Calculations on In$_{4}$CuO$_{7}$ [C2/m, no. 12] with MACE-MPA-0 (machine-learned potential) yield an atomic volume of 14.2 Å3/atom.
With WC, we obtain for Ag$_{6}$O$_{2}$ClBr [Cmmm, no. 65] an atomic volume of 17.6 Å3/atom.
Calculations on Sc$_{4}$Sb$_{2}$PTe [P4/mmm, no. 123] with r2SCAN+SOC yield an atomic volume of 23.8 Å3/atom.
With HSE06+D3, we obtain for trigonal Li₂TiI₆ [P-31m] an atomic volume of 33.5 Å3/atom.
Calculations on SrLa$_{2}$ZrO$_{6}$ [R$\bar{3}$, no. 148] with SevenNet-l3i5 (machine-learned potential) yield an atomic volume of 16.5 Å3/atom.
Calculations on C$_{16}$H$_{20}$Te$_{2}$ [P$\bar{1}$, no. 2] with HSE06+D3(BJ) yield an atomic volume of 10.1 Å3/atom.
Calculations on CoNi3SiGe [P3m1] (at 3 GPa) with LDA yield an atomic volume of 10.5 Å3/atom.
Calculations on Mg$_{4}$Pt$_{2}$PdCu [R$\bar{3}$m, no. 166] with r²SCAN yield an atomic volume of 15.5 Å3/atom.